Simulation summary

Compound & Space group & System & Functional & Remark & Result \\
\hline
AuCuHgSnS4 & No. 82 & - & DFT-HSE06 & - & calculated smallest valence-to-conduction band gap at the same k-point 0.422 eV; hole effective mass m_h* harmonically averaged over directions 0.197 mₑ \\
LiIn2SbTe2 & No. 119 & - & PBEsol+D3(BJ) & - & calculated smallest valence-to-conduction band gap at the same k-point 0.472 eV \\
Sr3Ca3GeO8 & No. 12 & -1.5% equibiaxial strain in (001) & DFT-PBEsol & without LO-TO splitting & ω_max(Γ) 552 cm^-1 \\
CdGaPSe & No. 160 & - & DFT-PBEsol & - & hole effective mass m_h* harmonically averaged over directions 0.154 mₑ; Hill-averaged shear modulus G_H 29.80 GPa; VRH Young's modulus 77.69 GPa; elastic stiffness c11 105.9 GPa; elastic stiffness c12 40.34 GPa \\